First-principles data

F_O defect in amorphous InGaZnO4 with a low mass density of 5.24 g cm⁻³, site-averaged value by HSE06 (relaxed in HSE06) (remark: a learned potential made the glass; not checked against measurements) => incorporation energy of ½F2 into the O vacancy (initial charge 0, final charge +1, Fermi energy at the CBM, negative if exothermic) -4.13 eV, incorporation energy of ½F2 into the O vacancy (initial charge +2, final charge +1, Fermi energy at the CBM, negative if exothermic) -4.65 eV